Calculated properties

| crystal | symmetry | functional | result |
|---|---|---|---|
| ZrFe$_{2}$Al$_{5}$ | Cmme | DFT-r2SCAN | PDOS(E$_{F}$) of zirconium 4d orbitals per eV per atom of Zr 0.73; PDOS(E$_{F}$) of iron 3d orbitals per eV per atom of Fe 1.07; PDOS(E$_{F}$) of aluminum 3p orbitals per eV per atom of Al 0.14 |
| Mn$_{2}$Rh$_{3}$Si | Cmmm | DFT-r2SCAN | PDOS(E$_{F}$) of manganese 3d orbitals per eV per atom of Mn 0.20; PDOS(E$_{F}$) of rhodium 4d orbitals per eV per atom of Rh 0.19; PDOS(E$_{F}$) of silicon 3p orbitals per eV per atom of Si 0.10 |
| CaHfZrIr2 | I-4m2 | DFT-r2SCAN | real part ε$_{1}$ of the complex permittivity for 633 nm light 3.0; imaginary part of the dielectric constant at a wavelength of 633 nm 13 |
| Sr$_{2}$Rh$_{3}$Ge$_{2}$ | Pmma | DFT-r2SCAN | imaginary part of the dielectric constant due to interband transitions at 0.5 eV 38; imaginary part of the dielectric constant due to interband transitions at 0.75 eV 24; imaginary part of the dielectric constant due to interband transitions at 1 eV 23; imaginary part of the dielectric constant due to interband transitions at 1.25 eV 31; imaginary part of the dielectric constant due to interband transitions at 1.5 eV 29; imaginary part of the dielectric constant due to interband transitions at 2 eV 17 |